DFT (r2SCAN) gives TaMo3SeS5Te2 (space group Cm) (remark: doubtful: it includes the strain energy of another functional's geometry) an alloy formation enthalpy from the Cm parent compounds TaMo3Se6Te2 and TaMo3S6Te2 of -7.238 meV/atom.
DFT (r2SCAN) predicts that TaMo3Se4S2Te2 (space group Cm, #8) (remark: doubtful: it includes the strain energy of another functional's geometry) has an alloy formation enthalpy from the Cm parent compounds TaMo3Se6Te2 and TaMo3S6Te2 of -0.733 meV/atom.